Calculated properties

Calculations on SnGe$_{7}$P$_{16}$ [No. 10] with r²SCAN yield a formation energy of 0.00 eV/atom. Calculations on YNiHfN$_{3}$ [No. 12] with r²SCAN yield a density ρ of 8.95 g cm⁻³, a decomposition energy (negative if stable) of 20 meV per atom and an electronic density of states at the Fermi level N(E$_{F}$) of 0.02 per eV per atom. Calculations on Fe6GeO8 [R-3] with r2SCAN+U yield a density ρ of 5.52 g cm⁻³ and a decomposition energy (negative if stable) of 22 meV per atom. With r²SCAN, we obtain for Ag$_{2}$Zn$_{2}$O$_{5}$ [No. 13] a magnetization M of 0.00 μB/atom. With r²SCAN, we obtain for Mo3CrRh11Pt [Amm2] a G-modulus of 127 GPa and a modulus of elasticity of 330 GPa. Calculations on CrTiF8 [P41212] with r2SCAN+U+rVV10 (remark: the magnetic order is undecided) yield a site magnetic moment (max.) of 1.55 Bohr magnetons, a magnetic polarization J of 0.19 T and a min(E$_{non}$-FM) − E$_{FM}$ of 0.0 meV per magnetic atom. Calculations on NiPdSi [P4/nmm] with r²SCAN (remark: the crystal is unstable) yield an energy to precipitate solid elemental nickel of 0.22 eV per Ni atom. Calculations on MnFeIn2O6 [Pc] with r²SCAN yield a G-modulus of 63 GPa and a modulus of elasticity of 167 GPa. With r²SCAN, we obtain for the (010) surface of RuCuZn$_{2}$ [No. 63] a workfunction of 4.67 eV. Calculations on Ta$_{3}$Sb$_{4}$ [No. 12] with r2SCAN+rVV10 yield a formation energy of -0.12 eV/atom. Calculations on Si$_{3}$BN$_{5}$ [No. 190] with r²SCAN yield a computed direct band gap of 4.22 eV. With r²SCAN, we obtain for CuSc$_{3}$O$_{6}$ [No. 73] a computed E$_{gap}$ of 1.03 eV.